Simulation summary

CuI (space group P-3m1), sheet, 1 layer
functional: HSE06+D3
cleavage energy: 0.19 J/m²

InSbS (space group C2/m, No. 12), sheet, 2 layers thick
functional: PET-OMat-S+D3(BJ) (machine-learned potential)
cleavage energy: 0.38 J/m²